Calculated properties

Compound, Space group, Case, Method, Remark, Result
m-ZrO2, -, "defect pair of a calcium-on-zirconium substitution and a titanium-on-zirconium substitution (CaZr–TiZr), charge -1, spin 1/2, about C1 symmetry, nucleus: Zr with 7 O at 1.99 to 2.35 Å, 2.19 Å from the atom with the most spin", HSE06 hybrid DFT, this charge is never the stable one, ⁹¹Zr quadrupole coupling constant CQ -39.7 MHz; η 0.37; Voronoi spin population of the atom -0.016 electrons; net s-electron spin within the atom's projector augmented-wave sphere -0.003 electrons; PAW-sphere p spin population of the atom -0.001 electrons; d contribution to the site's PAW-sphere spin magnetisation -0.012 electrons
HfZrO4, Pc, "Mn on Hf's site, polar orthorhombic phase, Hf and Zr in alternate (001) planes, charge -1, spin 2, about C1 symmetry, nucleus: Zr with 7 O at 2.04 to 2.25 Å, 3.37 Å from the atom with the most spin", HSE06 hybrid DFT, not checked against measurements, ⁹¹Zr quadrupole coupling constant CQ -22.9 MHz; η 0.64
bixbyite In2O3, Ia-3, "defect pair of a zinc-on-indium substitution and a zirconium-on-indium substitution (ZnIn–ZrIn), charge +1, spin 1/2, on the In site with 6 O at a mean 2.19 Å and the In site with 6 O at a mean 2.19 Å, about C1 symmetry, nucleus: Zr with 6 O at 2.06 to 2.19 Å, part of the defect, 6.17 Å from the atom with the most spin", r2SCAN on HSE06 geometries, -, ⁹¹Zr quadrupole coupling constant CQ 32.8 MHz; Voronoi spin population of the atom 0.000 electrons